* HfSn2 (P6222): the bands' velocities (r2SCAN, with PBEsol's spin-orbit correction) plasma energy in r2SCAN, with any correction for spin-orbit coupling 4.60 eV
* BaPtSb (P-6m2): the bands' velocities (r2SCAN, with PBEsol's spin-orbit correction) plasma energy in r2SCAN, with any correction for spin-orbit coupling 4.25 eV
* PdTeSe (P-3m1, #164), spin-orbit: if heavy: the bands' velocities (r2SCAN, with PBEsol's spin-orbit correction) plasma energy in r2SCAN, with any correction for spin-orbit coupling 4.41 eV
* Y3Te4 (Cmmm, #65): the bands' velocities (r2SCAN, with PBEsol's spin-orbit correction) plasma energy in r2SCAN, with any correction for spin-orbit coupling 3.23 eV
* C40 TaSi2 (P6422): the bands' velocities (r2SCAN, with PBEsol's spin-orbit correction) plasma energy in r2SCAN, with any correction for spin-orbit coupling 3.63 eV
* Hf5Zr2N2 (C2/m, #12): the bands' velocities (r2SCAN, with PBEsol's spin-orbit correction) plasma energy in r2SCAN, with any correction for spin-orbit coupling 2.37 eV
* CuZn3Te4 (P-43m, #215): the bands' velocities (r2SCAN, with PBEsol's spin-orbit correction) plasma energy in r2SCAN, with any correction for spin-orbit coupling 2.67 eV
* Sc3Zr2Sb3 (P63/mcm): the bands' velocities (r2SCAN, with PBEsol's spin-orbit correction) plasma energy in r2SCAN, with any correction for spin-orbit coupling 2.98 eV
* ScHf (P-6m2, #187): the bands' velocities (r2SCAN, with PBEsol's spin-orbit correction) plasma energy in r2SCAN, with any correction for spin-orbit coupling 3.62 eV